First-principles data

Compound, Space group, Case, Functional, Electronic density of states at the Fermi level N(EF) [states/eV per atom]
TaSiC₂, "P6₃mc, hexagonal", pressurized to 6 GPa, DFT-r2SCAN, 0.339